[HSE06 hybrid DFT] Ga_Hf near the a-HfO2/a-InGaZn4O7 interface, within a-HfO2, 6.0 Å beyond interface 2, first shell of 6 O (remark: one site in one model; one charge is only metastable; the glass itself may hold the carrier; involves a charge at which the stack's own anions bond to each other; not converged with the cell's size; this method missed its lab check): (+3/+2) charge transition level above the a-InGaZn4O7 VBM = -0.02 eV, thermodynamic transition level (+3/+2), energy below the conduction band minimum of amorphous InGaZn4O7 = 2.50 eV, (+3/+2) charge transition level above the a-HfO2 VBM = -0.17 eV, thermodynamic transition level (+3/+2), energy below the conduction band minimum of amorphous HfO2 = 5.73 eV
[TASK] interstitial Ga atom in the vicinity of the a-Al2O3/a-InGaZn4O7 interface, 4.6 Å deep in the amorphous Al2O3 measured from interface #2, number of O bonds 4 for charge +3 e and 1 for charge +1 e (remark: one site in one model; a metastable level in HSE06; the same calculation in HSE06 missed its lab check): (+2/+1) charge transition level above the a-InGaZn4O7 VBM = 2.13 eV